First-principles data

Cr3Si-type Ta3Si, +1.5% [110] uniaxial strain by DFT (PBE) -> density of states within about 0.2 eV of the Fermi level 1.076 states/eV per atom, energy relative to the unstrained cell 2.262 meV/atom, uniaxial stress, positive in tension 2.953 GPa
ZrWMo2N4 in P-3m1, +2.4% equibiaxial strain in (0001) by optB86b-vdW -> density of states within about 0.2 eV of the Fermi level 0.423 states/eV per atom
Cu2InSb in Pmma by DFT (PBE) -> density of states within about 0.2 eV of the Fermi level 0.359 states/eV per atom
TiW2Ta2 in Cm by r2SCAN meta-GGA -> density of states within about 0.2 eV of the Fermi level 1.003 states/eV per atom
NiAl7 in P-6m2, +2.25% biaxial strain in the (0001) plane, other dimensions held by DFT (PBE) -> density of states within about 0.2 eV of the Fermi level 0.393 states/eV per atom
ReVAsP in P3m1, at 1.5 GPa by r2SCAN meta-GGA -> density of states within about 0.2 eV of the Fermi level 0.593 states/eV per atom, mean Fermi velocity 3.849 10⁵ m/s
RuAl2B6 in R-3m by optB88-vdW -> density of states within about 0.2 eV of the Fermi level 0.451 states/eV per atom
NbZrSnO6 in P3m1, on the lattice of NbZrTiO6 by MS2 -> density of states within about 0.2 eV of the Fermi level 0.535 states/eV per atom
InBAsSb in R3m, pressure: 1 GPa by SCAN -> density of states within about 0.2 eV of the Fermi level 0.321 states/eV per atom
SrSnPb2 in P4/mmm, pressure: 0.5 GPa by DFT (PBEsol) (remark: doubtful) -> density of states within about 0.2 eV of the Fermi level 0.348 states/eV per atom, mean Fermi velocity 4.863 10⁵ m/s
L11 PtCu in R-3m, -1% equibiaxial strain in (0001) by DFT-LDA (remark: doubtful) -> density of states within about 0.2 eV of the Fermi level 0.391 states/eV per atom
NbSSe in R3m by PBE+D3(BJ) -> density of states within about 0.2 eV of the Fermi level 0.854 states/eV per atom, mean Fermi velocity 2.474 10⁵ m/s
HfTi3Si4 in Pm by WC -> density of states within about 0.2 eV of the Fermi level 0.289 states/eV per atom
Ni2CuSn in F-43m, pressure: 6 GPa by DFT-LDA -> density of states within about 0.2 eV of the Fermi level 0.509 states/eV per atom, mean Fermi velocity 6.575 10⁵ m/s
Ti3AlB in Pm-3m, -3.6% [110] uniaxial strain by MS2 -> density of states within about 0.2 eV of the Fermi level 0.566 states/eV per atom
Ru3SnC in Pm-3m, same cell size and shape as Mn3SnC by r2SCAN meta-GGA -> density of states within about 0.2 eV of the Fermi level 0.308 states/eV per atom